First-principles data

Task: estimate the PBE result for P substituting for Se in ZrSSe (Imma) (1 in 8).
Answer: calculated E_LUMO − E_HOMO 0.000 eV

Task: estimate the PBE result for substitutional aluminum on the zinc site (site 4 of 4) in MgZn4O5 (R3m) (1 out of 12).
Answer: calculated E_LUMO − E_HOMO 0.000 eV

Q: What does PBE0 give for Ti substituting for Sc in ScTaO4 (C2/c) (1 in 4)?
A: The calculated E_LUMO − E_HOMO is 3.492 eV, the net μ_spin per cell is 1 μB and the largest local spin magnetic moment μ_spin is 0.732 μB.

Q: What does HSE06 give for As substituting for P (site 3 of 4) in TaNbP2 (P1) (1 in 12)?
A: The calculated E_LUMO − E_HOMO is 0.086 eV.

Q: What does LDA give for substitutional tin on the gallium site (site 2 of 2) in In3Ga2AlN6 (P3m1) (1 out of 6)?
A: The calculated E_LUMO − E_HOMO is 0.000 eV.

Task: estimate the PBEsol result for Sn substituting for Ga (site 2 of 3) in Ga3Al5As8 (P3m1) (1 in 9).
Answer: calculated E_LUMO − E_HOMO 0.000 eV

Task: estimate the PBE result for neutral antisite indium on the gallium sublattice (site 2 of 2) in In2GaN3 (P3m1) (36-atom supercell).
Answer: calculated E_LUMO − E_HOMO 0.017 eV

Q: What does PBE0@PBE give for substitutional tin on the antimony site in schafarzikite-type ZnSb2O4 (1 out of 8)?
A: The calculated E_LUMO − E_HOMO is 1.645 eV and the largest local spin magnetic moment μ_spin is 0.201 μB.

Q: What does PBE give for substitutional lead on the tin site in Si2GeSn (P-4m2) (25% Pb doping, +2.4% biaxial strain in the (001) plane)?
A: The calculated E_LUMO − E_HOMO is 0.046 eV.

Q: What does PBEsol give for GaSc3N4 (P4/mmm)?
A: The calculated E_LUMO − E_HOMO is 0.173 eV.

Task: estimate the r2SCAN result for CeRhAs (Pnma).
Answer: calculated E_LUMO − E_HOMO 0.062 eV

Q: What does PBE0 give for substitutional tantalum on the hafnium site (4-fold site) in Hf3TiO8 (Fmm2) (1 out of 6)?
A: The calculated E_LUMO − E_HOMO is 0.000 eV, the net μ_spin per cell is 1 μB and the largest local spin magnetic moment μ_spin is 0.447 μB.

Q: What does optB86b-vdW give for In2Ga3AlAs6 (Pm)?
A: The calculated E_LUMO − E_HOMO is 0.164 eV.

Task: estimate the rSCAN result for substitutional tellurium on the antimony site (next to 3 Ga and 1 In) in InGaSb2 (P3m1) (x_Te = 25%).
Answer: calculated E_LUMO − E_HOMO 0.000 eV

Q: What does PBEsol give for a neutral In-on-Sb antisite (next to 3 Al and 1 In) in In2AlSb2As (P3m1) (24-atom cell)?
A: The calculated E_LUMO − E_HOMO is 0.000 eV.

Task: estimate the PBE+D3(BJ) result for a neutral indium vacancy (site 1 of 4) in In4Se3S (P3m1) (32-atom supercell) (remark: doubtful: the moment doesn't fit the electron count, so bands are partly filled on this k-mesh).
Answer: calculated E_LUMO − E_HOMO 0.000 eV

Q: What does PBE+D3(BJ) give for a neutral S vacancy in Ga4Se3S (P3m1) (32-atom cell)?
A: The calculated E_LUMO − E_HOMO is 0.302 eV.

Q: What does PBE give for substitutional boron on the silicon site in Ge3Si (R-3m) (1 out of 8)?
A: The calculated E_LUMO − E_HOMO is 0.000 eV.

Q: What does PBE give for substitutional yttrium on the scandium site in MgAgAs-type ScAuSn (x_Y = 6.25%)?
A: The calculated E_LUMO − E_HOMO is 0.131 eV.

Task: estimate the WC result for Se substituting for As (site 1 of 4) in In3Al2PAs4 (Cm) (1 in 12).
Answer: calculated E_LUMO − E_HOMO 0.000 eV

Task: estimate the HSE06 result for Mn substituting for Cr in rhombohedral CrCl3 (R-3) (1 in 8).
Answer: calculated E_LUMO − E_HOMO 1.338 eV, net μ_spin per cell 1 μB and largest local spin magnetic moment μ_spin 3.815 μB

Task: estimate the HSE03 result for Sb substituting for Bi (6-fold site) in laitakarite (Bi4Se3) (R-3m) (1 in 16).
Answer: calculated E_LUMO − E_HOMO 0.141 eV

Q: What does PBEsol give for substitutional nitrogen on the selenium site in Cd2SeTe (R3m) (x_N = 25%)?
A: The calculated E_LUMO − E_HOMO is 0.000 eV.

Q: What does SCAN give for substitutional sulfur on the phosphorus site (site 2 of 2) in Ga2PAs (Cm) (x_S = 25%)?
A: The calculated E_LUMO − E_HOMO is 0.000 eV.